Computed values

| Crystal | Space group | Functional | Result |
|---|---|---|---|
| Rb2CuS2 | Immm | r²SCAN+rVV10 | formation energy -0.91 eV per atom |
| ZrGaSi2 | Imma | DFT-r2SCAN | formation energy -0.44 eV per atom |
| FeBr3 | R-3c | r²SCAN+U+rVV10 | largest altermagnetic splitting 0.22 eV; mean altermagnetic splitting 0.035 eV; lead of the best altermagnetic order over the best other 33.2 meV per magnetic atom |
| FeNiPd2As2 | P-4m2 | PBEsol+DMFT at 600 K with a fixed double counting, paramagnetic | paramagnet's gap by DMFT 0.0 eV; mass enhancement by DMFT 1.25; electronic heat capacity coefficient γ by DMFT, per formula unit 3.4 mJ/(mol K²); largest instantaneous local moment along one axis by DMFT 1.79 μB; paramagnet's largest lasting local moment along one axis by DMFT 0.20 μB |